DFT results

uranium monosilicide (space group #74) | the Hubbard-I limit (on PBEsol, with multiplets scaled as the lanthanides' are) | Hubbard-I f-ion valence 3 | energy cost of promoting an electron from the occupied bands into the f states within Hubbard-I 3.1 eV